DFT results

crystal & symmetry & case & theory & remark & result \\
\hline
Σ9 (111)/(-1-15)[1-10] asymmetric tilt grain boundary in fluorite NiSi2 & - & - & r²SCAN & a lower structure may exist & nearest-neighbour Ni–Ni spacing (minimum) 2.45 Å; closest Ni-Si approach 2.15 Å; nearest-neighbour Si–Si spacing (minimum) 2.34 Å \\
Σ3 (111)[1-10] symmetric tilt grain boundary of CsCl-structured NiAl with substitutional Ni on Al sites & - & solute coverage of 7.04 nm⁻² & r²SCAN & - & nearest-neighbour Ni–Ni spacing (minimum) 2.33 Å; closest Ni-Al approach 2.76 Å; Bader charge of the Ni solute -0.23 e; grain boundary expansion relative to the clean boundary, measured along the boundary normal -0.04 Å \\
twin boundary in NiSi (MnP-type, twin plane (112)) & - & - & r²SCAN & - & nearest-neighbour Ni–Ni spacing (minimum) 2.59 Å; closest Ni-Si approach 2.20 Å; nearest-neighbour Si–Si spacing (minimum) 2.49 Å \\
pentanickel tetraphosphide & P6$_{3}$mc & - & rev-vdW-DF2 & - & shortest Ni-Ni interatomic distance 2.467 Å; d$_{min}$(Ni-P) 2.160 Å; shortest P-P interatomic distance 2.199 Å \\
hexagonal dinickel phosphide & - & - & rev-vdW-DF2 & - & shortest Ni-Ni interatomic distance 2.610 Å; d$_{min}$(Ni-P) 2.200 Å; shortest P-P interatomic distance 3.360 Å \\